Computed values

r²SCAN+SOC predicts that Ga4AlP3Sb2 (space group R3m) has a V/N of 23.6 Å³ per atom. r2SCAN gives Rb₃ScAl₂Sb₃H₃ (space group #146) an average electron effective mass of 0.73 mₑ. PBEsol predicts that Ni₂Cu₃ (space group #166) has an electronic DOS in a window of about ±0.2 eV centered on the Fermi energy of 0.670 states/eV per atom, a spin polarisation near the Fermi level of -12.92 % and a largest local spin magnetic moment μ_spin of 0.165 Bohr magnetons. rev-vdW-DF2 gives LaPtTe (space group #187) (remark: without LO-TO splitting) an ω_max(Γ) of 173 cm⁻¹. PBEsol gives NbPd₂Sn (space group #225) a theoretical E_gap of 0.00 eV. PBEsol gives VCu₂ (space group #71) (remark: without LO-TO splitting) an ω_max(Γ) of 266 cm⁻¹. HSE06 predicts that divanadium carbide (V₂C) (space group #166) (lattice fixed to that of Mo₂C) has an electronic DOS in a window of about ±0.2 eV centered on the Fermi energy of 0.623 states/eV per atom and a mean magnitude of the group velocity on the Fermi surface of 2.391 10⁵ m/s. PBEsol predicts that ScGaAlN3 (space group P3m1) (+0.5% uniaxial strain along [1-100]) has a lowest zone-centre optic mode frequency (negative when imaginary) of 130.3 cm⁻¹, an average κL at 300 K of 10.02 W m⁻¹ K⁻¹, a phonon thermal conductivity perpendicular to the c-axis at 300 K of 11.21 W m⁻¹ K⁻¹, a κL along the c axis at 300 K of 7.648 W m⁻¹ K⁻¹ and a mean κ_lat of the monoisotopic crystal at T = 300 K of 10.05 W m⁻¹ K⁻¹. r2SCAN gives Zr₂Ir₃Cd₂ (space group #166) (uniaxially strained by +1.2% along [11̄00]) a V/N of 18.9 Å³ per atom. PET-OMAD-S (machine-learned potential) gives CaTa2O6 (space group C2/m) a lowest zone-centre optic mode frequency (negative when imaginary) of 112.5 cm⁻¹, an average κL at 300 K of 5.978 W m⁻¹ K⁻¹ and a mean κ_lat of the monoisotopic crystal at T = 300 K of 5.990 W m⁻¹ K⁻¹. HSE06 gives ordered CaAs₀.₂₅P₂.₇₅ (space group #1) a V/N of 22.5 Å³ per atom. PBEsol gives Ti₃Ir₂Ga₃ (space group #189) an elastic constant C33 of 286.2 GPa, an elastic constant C44 of 96.42 GPa, a Voigt-Reuss-Hill Poisson ratio ν_VRH of 0.297, a longitudinal wave speed cL in a polycrystal of 5.184 km s⁻¹, a vt (polycrystal) of 2.784 km s⁻¹ and a Debye temperature from elastic wave velocities of 371.5 K. r2SCAN predicts that cesium platinide (Cs₂Pt) (space group #225) has a theoretical minimum direct energy gap of 1.717 eV. mBEEF predicts that Pb2SbBr (space group R-3m) has an E_form of -0.43 eV atom⁻¹. rVV10 gives SrPbCu₂O₂S₂ (space group #156) a bulk elastic modulus of 67 GPa. r2SCAN gives BeZnTe₂ (space group #31) a maximum first-shell bond length around beryllium of 2.494 angstrom. HSE06 gives Pt₂Fe₇ (space group #162) (remark: doubtful: the cells may be in different spin or electronic states, so their differences needn't come from the stated change) a V/N of 13.5 Å³ per atom. r2SCAN predicts that In₂GeBr₂I₂ (space group #12) (remark: doubtful: it relaxed to a cell whose proportions differ from the given one's by over 8%; without LO-TO splitting) has an ω_max(Γ) of 136 cm⁻¹. PET-MAD-S 1.6 (machine-learned potential) gives Y4Au3Li (space group P4/mmm) a G_VRH of 27.27 GPa, an isotropic Young's modulus in the Voigt–Reuss–Hill (VRH) scheme of 71.61 GPa, an elastic constant C11 of 108.3 GPa, an elastic constant C12 of 51.02 GPa, an elastic constant C13 of 43.02 GPa and an elastic constant C33 of 88.33 GPa. PBEsol gives Ba₂Nb₂O₇ (space group #12) (at 12 GPa) (remark: without LO-TO splitting) an ω_max(Γ) of 834 cm⁻¹. r2SCAN predicts that LiClF2 (space group R-3m) has a theoretical minimum direct energy gap of 2.029 eV. r2SCAN gives Cu2Sb-type manganese aluminum germanide (space group #129) (uniaxially strained by -1% along [001]) (remark: without LO-TO splitting) an ω_max(Γ) of 356 cm⁻¹. HSE06+D3(BJ) predicts that MgBiSbF₁₂ (space group #1) (remark: doubtful) has a directionally averaged hole effective mass (harmonic mean) of 4.751 mₑ. PBEsol predicts that K3LuV2O8 (space group P-3m1) has a theoretical E_gap of 3.38 eV.